## MnCo4Ge6 [I-42m, #121], dilute solid solution of silicon
r2SCAN results
solution energy of Si relative to its pure element: -0.41 eV
heat of solution of silicon at its solubility limit: 0.47 eV
Si-induced volume change per dopant atom: -3.0 Å³

## SrPdSn3 [I4mm, #107]
r2SCAN results
average energy of a set of vacancies: 1.00 eV

## Dy5Zn3 [I4/mcm]
r2SCAN results
average energy of a set of vacancies: 1.12 eV

## La5RuPb2 [Pbam], (010) surface
r²SCAN+rVV10 results
E_vac − EF: 2.96 eV

## (110)-oriented CdZnSe2 surface [I-42d, #122]
the study of adsorption in HSE06 (starting from r²SCAN+rVV10's structures) results
HSE06-calculated oxygen adsorption energy ΔE_O: 2.58 eV
HSE06-calculated sulfur adsorption energy ΔE_S: 0.97 eV
ΔΔE_ads(O − S) from HSE06 hybrid DFT: 1.60 eV

## (211)-oriented Sc4Ir3Zn surface [I4/mmm, #139]
r2SCAN results
E_vac − EF: 3.48 eV

## ZnGaPS [R3m, #160]
HSE06 with spin-orbit coupling where it matters, at 300 K results
hole density-of-states effective mass (HSE06): 0.61 m_0

## GdMgNi3B [P6/mmm, #191]
r²SCAN+rVV10 results
theoretical density: 7.51 g cm⁻³
signed distance to the hull of all other phases (positive above): 13 meV per atom
E_coh: 4.90 eV per atom
D(EF): 0.41 per eV per atom

## vanadium antimonate (VSbO4) [Pnna, #52], point defect Vac_{O}^{0}
r2SCAN results
change in total cell magnetization due to one vacancy: 0.00 μB

## Hg8Cd7PdO16 [C2/m], (010) surface
r2SCAN results
surface energy: 0.55 J m-2

## Mg3InGaO6 [R3m, #160]
HSE06 results
computed minimum direct band gap: 3.89 eV
computed band gap with SOC: 3.79 eV

## (10-10)-oriented SrPt3Cu2 surface [P6/mmm, #191]
r2SCAN results
E_vac − EF: 2.98 eV

## SrO3 [Aea2], K on Sr's site
r²SCAN, against HSE06's band edges results
EA − EV: 1.49 eV
ionisation energy of the defect's deepest level with respect to the closer band edge: 1.49 eV

## ZnGeAsP [I2_12_12_1, #24]
r2SCAN results
remark: no self-trapped carrier was found
stabilisation energy of the self-trapped hole relative to the delocalised hole: 0.00 eV

## layered perovskite strontium pyroniobate [Cmc2_1, #36], point defect V_{O}^{0}
r2SCAN results
change in total cell magnetization due to one vacancy: 0.77 μB

## (101)-oriented W5Ge3 surface [I4/mcm, #140]
r2SCAN results
surface energy: 1.56 J m-2

## (11-1)-oriented SnIrSe surface [P2_1/c, #14]
r²SCAN+rVV10 results
surface energy: 1.44 J m-2

## Ni3Ga2TiO8 [R-3m, #166]
r2SCAN results
remark: the crystal is unstable
decomposition energy per O2 released: 4.51 eV per molecule

## (12-30)-oriented Nb7Ru6B8 surface [P6/m, #175]
r2SCAN results
E_vac − EF: 5.07 eV

## KTaB2O6 [Pmn21]
HSE06+D3 results
computed minimum direct band gap: 5.66 eV
computed band gap with SOC: 5.31 eV
theoretical density: 4.26 g cm⁻³
signed distance to the hull of all other phases (positive above): 34 meV per atom

## Sn3Se4 [Pbam, #55]
r2SCAN results
heat of formation: -0.42 eV per atom

## KVMoO6 [Pnma, #62]
r2SCAN results
average volume per atom: 14.3 Å3/atom

## ZnSnSbAs [Cc]
a search for surface states (r²SCAN+rVV10) results
remark: may differ on a face or cut of like energy; a learned potential puts a cut that couldn't be used 0.07 J/m² lower; a narrow gap among heavy atoms, without spin-orbit coupling
computed extent of unoccupied surface states into the band gap: 0.00 eV
computed extent of occupied surface states into the band gap: 0.00 eV
computed energy range of the band gap covered by surface states: 0.00 eV

## Ba3Tl2O [Cmcm, #63]
r²SCAN+rVV10 results
theoretical density: 6.43 g cm⁻³
signed distance to the hull of all other phases (positive above): 78 meV per atom
E_coh: 3.61 eV per atom
D(EF): 0.15 per eV per atom